{"formula": "Sm3AlS6", "sg": "Cmc21", "xc": "BEEF-vdW", "formation energy [eV per atom]": -1.89}